Within r²SCAN+rVV10, Cs4GeI12Mg3 (0001) (R-3m) is found to have a surface energy of 0.23 J/m2.
The (310) surface of Ta3Ga2N (P4132) was studied in DFT (r2SCAN), where its surface energy equals 2.10 J/m2.
Within DFT (r2SCAN), HfOs4Sc2Ta (10-10) (R-3m) is found to have a surface energy of 3.04 J/m2.
Within DFT (r2SCAN), the (511) surface of MnFe2Al2 (Cmmm) is found to have a surface energy of 1.68 J/m2.